Calculated properties

crystal; theory; remark; result
amorphous InGaSnOx (In:Ga:Sn = 57:33:10); r2SCAN with HSE06's shift; a learned potential made the glass; refractive index at 633 nm 2.060
amorphous Ta0.55Si0.38Al0.07O2.24; r2SCAN+rVV10; a learned potential made the glass; "density 5.221 g/cm³; Young's modulus 74.7 GPa; mean coordination of the cations 4.79; mean bond length 1.826 Å; formation energy -2.98 eV/atom"
amorphous Hf0.41Al0.23Lu0.21La0.15O1.71; r2SCAN+rVV10; a learned potential made the glass; "density 7.591 g/cm³; Young's modulus 118 GPa; mean coordination of the cations 5.92; mean bond length 2.149 Å; formation energy -3.63 eV/atom"
amorphous Y0.55Zr0.18Nb0.15Ti0.12O1.8; r2SCAN with HSE06's shift; a learned potential made the glass; "computed Tauc gap 4.56 eV; refractive index at 633 nm 2.114"